First-principles data

r²SCAN+rVV10 run on monoclinic P21/c ZrO2 doped with 6.25% Sn on the cation sites, clamped to the polar phase's (111) plane at 0% biaxial strain, in its own lowest orientation, one quasi-random Zr30Sn2O64 cell (remark: the monoclinic phase is strongly distorted) finished: average dynamical charge of Sn, Born (transverse) = 4.47 e, average dynamical charge of Zr, Born (transverse) = 5.35 e, average dynamical charge of O, Born (transverse) = -2.65 e